1. V₄Zn₅ (space group I4/mmm), point defect In_Zn (8-fold site), 20% In substitution: GGA-PBEsol cell parameter a 8.823 Å, cell parameter along the c axis 3.258 Å, mean dopant–neighbour distance over the 8 closest atoms 2.745 Å, ΔV_atom/V_atom 5.923 %
2. CoNiSi₄ (space group R-3m), point defect As_Si (10-fold site), 6.25% As substitution: LDA cell parameter a 3.769 Å, cell parameter along the c axis 18.49 Å, mean dopant–neighbour distance over the 10 closest atoms 2.547 Å, ΔV_atom/V_atom 1.487 %
3. Cd2ZnSSe2 (space group I-4m2): r²SCAN cell parameter a 4.149 Å, cell parameter along the c axis 17.82 Å, mass per unit volume 5.200 g/cm^3, mean NN distance 2.510 Å, shortest nearest-neighbor distance 2.473 Å
4. ZrTiN2 (space group P3m1): GGA-PBEsol cell parameter a 3.045 Å, cell parameter along the c axis 5.256 Å
5. CdHgSe₂ (space group P-4m2), point defect Bi_Se, 6.25% Bi substitution: GGA-PBEsol cell parameter a 4.347 Å, cell parameter along the c axis 6.154 Å, mean dopant–neighbour distance over the 4 closest atoms 2.802 Å, ΔV_atom/V_atom 1.529 %
6. SnPt₂S₂Se₄, 2D form: r²SCAN cell parameter a 6.372 Å, cell parameter along the b axis 11.05 Å, mean NN distance 2.469 Å, geometric thickness (center to center of the outermost atoms) 2.880 Å, average distance between Se and its 3 nearest neighbours 2.574 Å
7. BiSb (bismuth antimonide) (space group P2₁/m): GGA-PBE cell parameter a 4.764 Å, cell parameter along the b axis 4.485 Å, cell parameter along the c axis 6.541 Å, β angle of the conventional unit cell 95.14 degrees
8. 18R-zinc sulfide (space group R3m), point defect Cu_Zn (site 6 of 6), 5.56% Cu substitution: GGA-PBEsol cell parameter a 3.778 Å, cell parameter along the c axis 55.67 Å, mean dopant–neighbour distance over the 4 closest atoms 2.267 Å, ΔV_atom/V_atom -0.766 %
9. Pt₃PdSi₄ (space group Pm): GGA-PBEsol cell parameter a 5.558 Å, cell parameter along the b axis 3.578 Å, cell parameter along the c axis 5.955 Å
10. Y₂Sc₂AlN₅ (space group Cm), point defect Pb_Sc (site 1 of 2), 10% Pb substitution: GGA-PBE cell parameter a 10.83 Å, cell parameter along the b axis 3.271 Å, cell parameter along the c axis 8.083 Å, mean dopant–neighbour distance over the 6 closest atoms 2.488 Å, ΔV_atom/V_atom 1.432 %
11. Mg₂ZnO₃ (space group I4/mmm): GGA-PBEsol cell parameter a 2.996 Å, cell parameter along the c axis 12.68 Å
12. TaWS4 (space group P-6m2), Cr substituting for Ta, 1 in 4: rev-vdW-DF2 cell parameter a 3.216 Å, cell parameter along the c axis 12.22 Å, mean dopant–neighbour distance over the 6 closest atoms 2.353 Å, ΔV_atom/V_atom -2.183 %
13. Cu2TlTe2 (space group I4/mmm), Ni substituting for Cu, 1 in 10: GGA-PBE cell parameter a 4.005 Å, mean dopant–neighbour distance over the 8 closest atoms 2.697 Å, ΔV_atom/V_atom -0.910 %
14. Ta2Nb2SSe7 (space group Cm): PBE+D3(BJ) cell parameter a 11.80 Å, cell parameter along the b axis 6.813 Å, cell parameter along the c axis 6.581 Å, mass per unit volume 7.443 g/cm^3, mean NN distance 2.549 Å, β angle of the conventional unit cell 107.2 degrees
15. ScGeSbTe4 (space group R3m), Sn substituting for Sb, 1 in 4: r2SCAN+rVV10 cell parameter a 4.152 Å, cell parameter along the c axis 42.31 Å, mean dopant–neighbour distance over the 6 closest atoms 3.125 Å, ΔV_atom/V_atom -0.166 %
16. BaFe₂S₄ (space group P6₃): GGA-PBEsol cell parameter a 5.981 Å, cell parameter along the c axis 10.95 Å
17. Sb4S3Te3, sheet: GGA-PBE cell parameter a 4.125 Å, cell parameter along the b axis 7.145 Å, geometric thickness (center to center of the outermost atoms) 7.198 Å
18. Pb₂Ti₂P₃F₃ (space group P2/m), point defect Si_P (site 1 of 2), on 1 of 9 sublattice sites: GGA-PBEsol cell parameter a 3.962 Å, cell parameter along the b axis 8.912 Å, cell parameter along the c axis 4.900 Å, mean dopant–neighbour distance over the 2 closest atoms 2.586 Å, ΔV_atom/V_atom -0.038 %
19. C (carbon) (space group R-3m), point defect B_C (site 2 of 2), on 1 of 64 sublattice sites: r2SCAN+rVV10 cell parameter a 2.461 Å, mean dopant–neighbour distance over the 3 closest atoms 1.480 Å, ΔV_atom/V_atom 0.936 %
20. WMo₂VSe₈ (space group P-6m2): PBE+D3(BJ) cell parameter a 3.282 Å, cell parameter along the c axis 25.26 Å
21. In2Ga3P5 (space group R3m): GGA-PBEsol cell parameter a 3.967 Å, cell parameter along the c axis 48.83 Å
22. alpha-tellurium dioxide, point defect N_O, on 1 of 16 sublattice sites: GGA-PBE cell parameter a 4.991 Å, cell parameter along the c axis 7.596 Å, avg. dopant–NN distance 1.993 Å, ΔV_atom/V_atom 0.192 %
23. MgZn3O4 (space group P3m1), Y substituting for Mg, 1 in 4: r²SCAN cell parameter a 3.315 Å, cell parameter along the c axis 10.35 Å, mean dopant–neighbour distance over the 4 closest atoms 2.126 Å, ΔV_atom/V_atom 3.793 %
24. PbSiN₂ (space group P3m1): PBE+D3(BJ) cell parameter a 3.120 Å, cell parameter along the c axis 7.129 Å, mass per unit volume 7.274 g/cm^3, mean NN distance 1.887 Å, average spacing between adjacent layers 7.129 Å